Simulation summary

## Ti2GaC in R3m, +2% uniaxial strain along [1-100], other dimensions held
DFT-HSE06 results
computed bandgap: 0.00 eV

## RhCo3Ni2Ga6 in I4/mmm, on the lattice of RhCo3Ni2Al6
DFT-PBEsol results
density of states within about 0.4 eV of the Fermi energy: 0.580 states/eV per atom
spin polarization near EF: -3.11 %

## CrRu8 in I4/mmm
DFT-PBEsol results
cell volume per atom: 13.2 Å3/atom

## AuAgPd2In2 in P3m1
OFR2 results
remark: doubtful: it includes the strain energy of another functional's geometry
formation energy: -0.32 eV/atom